Computed values

- ZrCuP2 (P4/nmm): PET-OMat-S (machine-learned potential) Hill shear modulus 71.15 GPa, Hill Young's modulus EH 181.6 GPa, elastic stiffness constant C11 231.4 GPa, elastic stiffness constant C12 84.20 GPa, elastic stiffness constant C13 94.48 GPa, elastic stiffness constant C33 207.8 GPa
- ZnV2O (Cmcm): HSE06 E_form -1.0 eV atom⁻¹
- B7N3P3As (Imm2), +0.8% uniaxial strain along [001]: PET-OMAD-S+D3(BJ) (machine-learned potential) strain energy per atom 0.788 meV/atom, tension-positive uniaxial stress 3.391 GPa
- Zr27O49 (P3m1), +0.8% equibiaxial strain in (11-20): PBEsol mean atomic volume 12 Å³/atom
- Pd2NaCs3H4 (Amm2): PBEsol ρ 4.431 g/cm3, avg. NN distance rNN 2.193 Å, cell parameter a 5.930 Å, b lattice parameter 5.920 Å, cell parameter along the c axis 13.63 Å, average nearest-neighbor distance at the 5-coordinate Na site 3.047 Å
- Mo3NbTa2 (I4/mmm), I4/mmm configuration, 67% heteroatomic pairs: vdW-DF3-opt2 (remark: doubtful: it includes the strain energy of another functional's geometry) E_form -0.2 eV atom⁻¹
- chalcopyrite AgGaS2 (I-42d): r2SCAN median optical transition energy E_med 6.096 eV
- WIrO4 (I4_1md), uniaxially strained by +1.6% along [100]: CHGNet 0.3.0 (machine-learned potential) strain energy per atom 2.046 meV/atom, tension-positive uniaxial stress 2.943 GPa